DFT results

Zr3Nb11N (P4/mmm, No. 123)
functional: r²SCAN
ΔH_f: -0.24 eV per atom

Ca2Al2O5 (Ima2)
functional: r²SCAN
ΔH_f: -3.31 eV per atom
experimental value: Ca2Al2O5 (phase not stated): formation enthalpy = -3.39 eV/atom (298 K)

CdSbP (P41)
functional: HSE
ΔH_f: -0.07 eV per atom

Ti2Po3O10 (P-1, No. 2)
functional: HSE
ΔH_f: -1.83 eV per atom

CuC2N3 (Cmcm, No. 63)
functional: r²SCAN+rVV10
ΔH_f: 0.32 eV per atom

K6Ni3Sb2P4 (Cmcm)
functional: r²SCAN
ΔH_f: -0.53 eV per atom

BaPb2Si3O9 (C2/c, No. 15)
functional: r²SCAN
ΔH_f: -2.62 eV per atom

Ni2RhIr2 (C2/m, No. 12)
functional: r²SCAN
ΔH_f: 0.01 eV per atom

Cu6TiSi2S9 (Imm2)
functional: r²SCANh
ΔH_f: -0.71 eV per atom

TiCo2Be (Fm-3m)
functional: r²SCAN
ΔH_f: -0.35 eV per atom

NaLa3O4 (I4132), no spin
functional: r²SCAN
ΔH_f: -2.91 eV per atom

Li2CaAg4 (I4/mmm, No. 139)
functional: r²SCAN
ΔH_f: -0.21 eV per atom

BaTa2O6 (Fm-3m, No. 225)
functional: r²SCAN
ΔH_f: -3.21 eV per atom

K5InSe4 (P21/m, No. 11)
functional: r²SCAN+rVV10
ΔH_f: -1.25 eV per atom

CePd6O8 (Fm-3m)
functional: r²SCAN
ΔH_f: -1.21 eV per atom

In3O4 (R-3m, No. 166)
functional: r²SCAN+rVV10
ΔH_f: -1.70 eV per atom